Simulation summary

InGaZnO₄ in a low-density amorphous state at 5.53 g/cm³, O atom (bonded to 2 In and 2 Zn; 3.78 Å from the defect) at interstitial H (charge +1; as a hydroxyl; nearest metals Ga at 2.3 Å, In at 2.8 Å, In at 2.9 Å, In at 3.2 Å and In at 3.3 Å) by HSE06 on r2SCAN geometries (remark: such values missed their lab check; a learned potential made the glass) => ¹⁷O quadrupolar coupling constant C_Q 3.56 MHz